{"compound": "Mg2Rh2Ga3", "space_group": "C2/m", "method": "r²SCAN", "remark": "doubtful", "a-axis length [Å]": 9.470, "length of lattice vector c [Å]": 6.896}
{"compound": "indium(III) phosphide", "space_group": "P42/mnm", "method": "HSE06", "a-axis length [Å]": 7.200, "length of lattice vector c [Å]": 4.179, "volumetric mass density [g/cm3]": 4.470, "mean nearest-neighbour distance [Å]": 2.535, "In–neighbour distance averaged over the 4 closest atoms [Å]": 2.560, "observed": "InP (cubic, F-43m): density = 4.79 g/cm³"}
{"compound": "Pd5Sn", "space_group": "Cmmm", "method": "r²SCAN", "a-axis length [Å]": 4.067, "unit-cell edge length b [Å]": 11.43, "length of lattice vector c [Å]": 4.051, "volumetric mass density [g/cm3]": 11.48, "mean nearest-neighbour distance [Å]": 2.779, "Pd–neighbour distance averaged over the 12 closest atoms [Å]": 2.813}
{"compound": "Ni3GaTe2", "system": "atomically thin sheet, double layer, interlayer rotation 180°, Te at the Ni top site", "method": "r2SCAN+D3(BJ)", "a-axis length [Å]": 3.930, "mean nearest-neighbour distance [Å]": 2.444, "thickness d from the bottommost to the topmost atom [Å]": 13.31, "distance between the centres of the two layers [Å]": 8.304}
{"compound": "silicon monophosphide", "system": "atomically thin sheet, double layer, interlayer rotation 180°, P at the Si top site", "method": "HSE06+D3", "a-axis length [Å]": 3.498, "mean nearest-neighbour distance [Å]": 2.253, "thickness d from the bottommost to the topmost atom [Å]": 12.20, "distance between the centres of the two layers [Å]": 7.844}
{"compound": "Ca4NiCo3", "space_group": "Pmm2", "method": "PBEsol", "a-axis length [Å]": 3.938, "unit-cell edge length b [Å]": 4.288, "length of lattice vector c [Å]": 10.04, "volumetric mass density [g/cm3]": 3.876, "mean nearest-neighbour distance [Å]": 2.513, "Ca–neighbour distance averaged over the 7 closest atoms [Å]": 3.021}